Calculated properties

Task: estimate the collision-limit rate theory on ωB97M-V//ωB97X-D3(BJ) result for the gas-phase protolysis of the iridium amidinate Ir(Me-amd)(CO)₂ by HI to give IrI(CO)₂ + HMe-amd (HMe-amd: N,N'-dimethylacetamidine, Me-amd: N,N'-dimethylacetamidinate) (remark: this method missed its lab check on rates; no saddle was found, and the real rate may be far lower; the pair may be trapped as a complex; a second search found a slower path, over a saddle).
Answer: log10 of an upper bound on the reaction probability per collision (100 °C, high-pressure limit) -4.1, log10 of an upper bound on the reaction probability per collision (200 °C, high-pressure limit) -2.6, log10 of an upper bound on the reaction probability per collision (300 °C, high-pressure limit) -1.6 and log10 of an upper bound on the reaction probability per collision (400 °C, high-pressure limit) -0.9